Simulation summary

| Compound | Symmetry | System | Functional | Remark | Result |
|---|---|---|---|---|---|
| Ga1 In1 O4 Zn1 | R3m | manganese replacing gallium (MnGa), direction-averaged, ordered cell, neutral charge state, unpaired electrons: 4 | HSE06 (partly with r²SCAN force constants) + T-matrix and Boltzmann transport | the same calculation in r2SCAN missed its lab check; leaves out scattering by the defect's spin or reorientation; the real, disordered material conducts heat much less well | threshold defect concentration (lowering the lattice thermal conductivity at 300 K by 10%) 5.2e+20 cm⁻³ |
| 3C-SiC | F-43m | tungsten replacing silicon (WSi), charge state +1, 1 unpaired electron, free-carrier scattering neglected | HSE06 (partly with r²SCAN force constants) + T-matrix and Boltzmann transport | the same calculation in r2SCAN missed its lab check on dopants that give free carriers; the defect's scattering is probably a little low; leaves out scattering by the defect's spin or reorientation; from a small supercell, whose images affect the defect strongly; the force constants are rough | threshold defect concentration (lowering the lattice thermal conductivity at 300 K by 10%) 1.1e+18 cm⁻³; threshold defect concentration (lowering the lattice thermal conductivity at 300 K by 50%) 2.7e+19 cm⁻³ |
| Ge | - | interstitial platinum atom (Pt_i), zero net charge | HSE06 (partly with r²SCAN force constants) + T-matrix and Boltzmann transport | the same calculation in r2SCAN missed its lab check; from a small supercell, whose images affect the defect strongly; rough, as an atom is too loosely held to be harmonic | threshold defect concentration (lowering the lattice thermal conductivity at 300 K by 10%) 2.7e+18 cm⁻³; threshold defect concentration (lowering the lattice thermal conductivity at 300 K by 50%) 7.1e+19 cm⁻³ |
| β-Ga2O3 | - | manganese replacing gallium (MnGa), octahedrally coordinated Ga site, +1 charge state, spin with 3 unpaired electrons, without carrier scattering, averaged over crystal directions | r²SCAN + T-matrix and Boltzmann transport | this method missed its lab check on dopants that give free carriers; the defect's scattering is probably a little low; leaves out scattering by the defect's spin or reorientation | threshold defect concentration (lowering the lattice thermal conductivity at 300 K by 10%) 2.3e+20 cm⁻³ |